Computed values

Formula; Symmetry; Theory; Result
In₂Se; I4₁/amd; r2SCAN+rVV10; "electric field gradient V_zz at In -12.9 ×10²¹ V/m²; η of the EFG at In 0.16; In quadrupolar coupling constant C_Q (absolute value) 242 MHz; highest NQR transition frequency for In 40.2 MHz; electric field gradient V_zz at Se 6.92 ×10²¹ V/m²; η of the EFG at Se 0.00"
usovite-type Ba₂CaF₁₄MnV₂; -; r2SCAN+U; "per-atom electron population of the occupied Ba(5p) states 6.0; centre of gravity of the occupied Ba 5p states with respect to the top of the valence band -11.63 eV; per-atom electron population of the occupied Mn(3d) states 5.1; centre of gravity of the occupied Mn 3d states with respect to the top of the valence band -2.06 eV; per-atom electron population of the occupied V(3d) states 2.9; centre of gravity of the occupied V 3d states with respect to the top of the valence band -2.36 eV"
HfTa2B6; P6/mmm; r2SCAN; "per-atom electron population of the occupied Hf(5d) states 3.1; band center ε_5d − E_F of occupied Hf states -5.15 eV; per-atom electron population of the occupied Ta(5d) states 3.9; band center ε_5d − E_F of occupied Ta states -4.83 eV; per-atom electron population of the occupied B(2p) states 2.5; band center ε_2p − E_F of occupied B states -6.47 eV"
F₆NbZn; P1̄; r2SCAN; "energy above the hull (EAH) 20 meV/atom; cohesive energy (E_coh) 4.64 eV per atom; crystal density 4.13 g/cc"